Q: What does DFT-PBEsol give for Mg-Hf co-doped wurtzite AlN with 4.17% Mg and 4.17% Hf on the cation sites (zero stress, one Al₄₄Mg₂Hf₂N₄₈ SQS supercell, coherent switching path through the planar layered-hexagonal structure) (remark: the same calculation in r2SCAN+rVV10 missed its lab check; real films switch at far lower fields)?
A: The intrinsic coercive field from the path's steepest slope (forward) is 22.9 MV/cm and the intrinsic coercive field from the path's steepest slope (backward) is 22.5 MV/cm.

Task: estimate the PBEsol ΔSCF on r²SCAN geometries result for sulfur replacing oxygen in beta-Ga₂O₃ (space group C2/m) (charge +2, on the O site with 3 Ga at 1.84 to 1.94 Å, atom: O with 1 S at 1.69 Å and 2 Ga at 1.95 to 2.19 Å, 1.7 Å from the defect) (remark: such values missed their lab check).
Answer: core-level O 1s binding-energy shift (relative to the same site in the perfect crystal) 2.34 eV and core-level O 1s binding-energy shift (relative to the mean over O's sites in the perfect crystal) 2.12 eV

Task: estimate the r²SCAN+rVV10 + spin-orbit coupling result for Hf interstitial within a freestanding 1T-HfS₂ monolayer (remark: such values missed their lab check).
Answer: transition level above valence band (+2/+1) 0.92 eV, transition level below conduction band (+2/+1) 0.65 eV and transition level relative to the vacuum level (+2/+1) -5.72 eV

Task: estimate the DFT-r2SCAN result for the molecular O₂ interstitial defect in amorphous InGaO (In/Ga = 1/2) (void-edge site that at charge 0 holds triplet O₂ bound end-on to Ga, O–Ga = 2.26 Å, distal O not bonded to a metal) (remark: a learned potential made the glass; not checked against measurements, and a related check on crystals missed; one site in one model).
Answer: transition level below conduction band (0/-2) 0.65 eV, transition level below conduction band (0/-1) 1.03 eV and transition level below conduction band (-1/-2) 0.26 eV

Task: estimate the r²SCAN on PBEsol geometries result for amorphous CoSi (melt-quenched) (remark: a learned potential made the glass).
Answer: density of states at the Fermi level 0.51 states/(eV atom) and energy above the P213 crystal 0.274 eV/atom

Q: What does r²SCAN+rVV10 give for the reaction GeH3C4H9(g) → GeH2C4H9* + H* (dissociative adsorption) at the two atoms of one dimer (bare Si and bare Si) on Cl/Si(001)-(2×1), Cl-covered everywhere but the reaction site (2.36 nm² surface cell)?
A: The length of the new Ge-Si bond in the product is 2.43 Å and the length of the new H-Si bond in the product is 1.49 Å.

Task: estimate the B2GP-PLYP-D3(BJ)//ωB97X-D3(BJ) result for gaseous AlHI2 (name: hydridodiiodoaluminium).
Answer: vertical ionization energy 9.57 eV and adiabatic ionization energy 9.29 eV

Task: estimate the r²SCAN+rVV10//rev-vdW-DF2 result for gamma-Ni₃₁Si₁₂.
Answer: harmonic enthalpy of formation at 298 K -0.473 eV/atom

Task: estimate the RPA@PBEsol//r²SCAN+rVV10 result for atomic O adsorbed on Ru(0001), with a quarter layer of O in hcp hollows (2×2) (surface coverage 0.99 /nm²) (remark: not checked against measurements; a bond of the surface opens).
Answer: adsorption energy (negative if bound) -4.73 eV

Task: estimate the r²SCAN+rVV10 result for the tetragonal (P42/nmc) phase of HfO₂ doped with Gd on 6.25% of cation sites, with 1.56% of the O sites vacant for charge compensation (coherent with the (001) plane of the polar phase at 0% biaxial strain, in its own most stable orientation, one SQS supercell (Hf₃₀Gd₂O₆₃)) (remark: the tetragonal cell is distorted, and is tetragonal only on average).
Answer: volume per cation site 33.64 Å³ and mean in-plane stress (positive if tensile) 0.4 GPa

Task: estimate the DFT-r2SCAN result for interstitial N in 4H-SiC (space group P63mc) (net spin 0 μB at charge +1 and 1 μB at charge 0) (remark: this method missed its lab check).
Answer: transition level above valence band (+1/0) 0.58 eV and transition level below conduction band (+1/0) 2.03 eV

Q: What does HSE06-D3//r²SCAN+rVV10 give for SiH₂I₂(ads) on a-InGaZnO₄, OH site density 6.9 /nm² (coverage 0.86 per nm², reacted: split into SiH2 (on O), I (on Zn) and I (on In), 2 I-Si bonds opened) (remark: not checked against measurements; one small patch, and a learned potential made the glass; the surface is metastable, as it has a lower form; other products may be lower)?
A: The reactive adsorption energy from the gas (negative if exothermic) is -3.92 eV.